According to HSE06, an Os-for-Hf substitution (Os_Hf) in monoclinic HfO2 (q = +1, S = 3/2, approximately C1 symmetry) has a sum of Hf atomic spin populations of 0.05 electrons, a sum of O atomic spin populations of 0.82 electrons and a sum of Os atomic spin populations of 2.13 electrons.
At the HSE06 level, the N-Y pair (N_O–Y_Zr) in ordered Hf0.5Zr0.5O2 [Pc] (polar o-phase, (001) planes stacked Hf/Zr/Hf/Zr, q = +1, spin state S = 1/2, O site with a first shell of 2 Hf + 1 Zr at d_avg = 2.11 Å, local symmetry ~C1) shows a sum of Hf atomic spin populations of 0.00 electrons, a sum of N atomic spin populations of 0.67 electrons, a sum of O atomic spin populations of 0.30 electrons, a sum of Y atomic spin populations of 0.02 electrons and a sum of Zr atomic spin populations of 0.01 electrons.